An In atom (bonded to 4 O at 2.04 to 2.07 Å) in non-crystalline In-Zn oxide of metal composition In:Zn = 2:1 (defect-free, melt-quenched sample 3) was studied in r2SCAN (remark: such values missed their lab check, which had only other elements; a learned potential made the glass), where its C_Q (e²qQ/h) of ¹¹⁵In equals 307 MHz and its quadrupolar asymmetry parameter ηQ equals 0.27.

An In atom (bonded to 6 O at 2.05 to 2.32 Å) in non-crystalline In-Ga oxide of metal composition In:Ga = 2:1 (defect-free, melt-quenched sample 5) was studied in r2SCAN (remark: such values missed their lab check, which had only other elements; a learned potential made the glass), where its C_Q (e²qQ/h) of ¹¹⁵In equals -257 MHz and its quadrupolar asymmetry parameter ηQ equals 0.38.